rhombohedral CuCo [R-3m], at p = 10 GPa by MEAM (force field) => enthalpy relative to the P-3m1 structure 84.61 meV/atom